First-principles data

[r²SCAN with HSE06 band edges] spinel ZnIn2O4 (Fd-3m), F on O's site: (+1/0) charge transition level above the VBM = 2.92 eV, donor ionization energy (+1/0) = 0.03 eV
[r²SCAN with HSE06 band edges] MgSi2B12 (Pnma): p-type Fermi-level pinning energy relative to the valence band maximum = 0.07 eV, n-type doping limit (E_CBM − E_F) = 0.56 eV